According to r2SCAN, Ca3PbTi4O12 (Pm, monoclinic) has an electronic part of the relative permittivity at the r²SCAN level of 5.82.
At the r2SCAN level, Ag2SiS3 (P21/c, monoclinic) shows an electronic part of the relative permittivity at the r²SCAN level of 5.81.
At the r2SCAN level, Ag3Sn2Ge3P6 (I-43m, cubic) shows an electronic part of the relative permittivity at the r²SCAN level of 20.71.
At the r2SCAN level, lead metagermanate (PbGeO3) (R-3, rhombohedral) shows an electronic part of the relative permittivity at the r²SCAN level of 3.74.
At the r2SCAN level, calcium cyanamide (CaCN2) (R-3m, rhombohedral) shows an electronic part of the relative permittivity at the r²SCAN level of 3.20.
At the r2SCAN level, Cs2Ba2(CO3)3 (I213) shows an electronic part of the relative permittivity at the r²SCAN level of 2.69.
According to r2SCAN, Bi2MoO6 (Cmce) has an electronic part of the relative permittivity at the r²SCAN level of 8.01.
According to r2SCAN, trigonal lithium niobate has an electronic part of the relative permittivity at the r²SCAN level of 4.90. In experiments on it, the electronic permittivity is 4.5 (single crystal, at 1060 nm, square of refractive index at 1.06 um).